HfZrCu2Ga2 intermetallic [P-6m2, No. 187] by DFT-r2SCAN -> shear modulus 89 GPa, elastic modulus 220 GPa
AgAsO2 [C2, No. 5] by Boltzmann equation in the hybrid HSE06 -> phonon ⟨Γ/ω⟩ at room temperature (HSE06, BTE) 12.69 %
fluorite-type CoSi2 by DFT-r2SCAN -> redness minus yellowness (a* − b*) 15.5
Nd3In4Ge (neodymium indium germanide) [I4/mcm, No. 140] by Meep, on r2SCAN -> contrast for dense lines and spaces on the mask 92.3 %, best focus (BF) difference between two pitches on the photomask 14.7 nm